1. orthorhombic InSi$_2$P [Pmm2]: DD-r2SCANH with spin-orbit coupling bandgap difference (lowest direct − fundamental, DD-r2SCANH) 0.00 eV
2. Cs2ZnPb [Cmcm], (310) surface: r2SCAN surface energy 0.20 J m-2
3. fluorite-type strontium dibromide: r2SCAN, without spin-orbit coupling, over all directions conduction-band effective mass 0.34 m₀
4. monoclinic NaNO [P2$_1$/c]: r2SCAN+rVV10 E$_{form}$ -0.87 eV/atom
5. orthorhombic MnNiZn [Cmcm]: r2SCAN V/N 12.5 Å³/atom
6. tetragonal sodium lanthanum oxide [I4$_1$/amd], temperature: 300: Boltzmann equation in r2SCAN+rVV10 direction-averaged lattice thermal conductivity κ$_L$ at room temperature from dispersion-corrected r2SCAN 4.94 W/m-K, lowest principal lattice thermal conductivity at room temperature from the phonon Boltzmann equation with r2SCAN force constants 4.69 W/m-K, highest-to-lowest directional ratio of lattice thermal conductivity κ$_l$ at room temperature obtained by solving the BTE with r2SCAN force constants 1.08, average phonon linewidth-to-frequency ratio at room temperature from the Boltzmann transport equation with r2SCAN 3.50 %, fraction of the phonon thermal conductivity carried by interband tunneling at room temperature (r2SCAN BTE) 7.00 %
7. SbS2 [C2/m]: HSE06, on the structure from r2SCAN+rVV10 optical dielectric constant ε$_∞$ calculated with HSE06 9.99
8. PbSiAsO6 [P312]: r2SCAN+rVV10 V/N 11.1 Å³/atom
9. SrAlO3 [Pm-3m]: r2SCAN maximum local moment m$_{max}$ 0.31 μB, magnetization 0.21 T, abs((N_↑ − N_↓)/(N_↑ + N_↓)) at E$_F$ 100 %, energetic preference for ferromagnetism over the lowest-lying alternative ordering 18 meV per magnetic atom
10. Rb4Hg3Zn3Ge2Se12 [C2/c], temperature: 300: Boltzmann equation in r2SCAN directionally averaged lattice thermal conductivity κ$_L$ at room temperature from the r2SCAN phonon BTE 0.30 W/m-K, lowest principal lattice thermal conductivity at room temperature from the phonon Boltzmann equation with r2SCAN force constants 0.25 W/m-K, highest-to-lowest directional ratio of lattice thermal conductivity κ$_l$ at room temperature obtained by solving the BTE with r2SCAN force constants 1.42, mean fractional phonon linewidth ⟨Γ/ω⟩ at room temperature from r²SCAN 7.2 %, relative coherence contribution to the lattice thermal conductivity at room temperature (r2SCAN) 56 %
11. tetragonal MgGa$_2$SiN$_4$ [I-42m]: HSE06 calculated smallest direct band-gap energy E$_g$,dir 4.38 eV, mass per unit volume 4.71 g cm⁻³, formation energy with respect to competing phases 30 meV/atom
12. (11-20)-oriented rhombohedral Mg$_2$Cd$_2$SeS$_3$ surface [R3m]: r2SCAN ionization potential 6.08 eV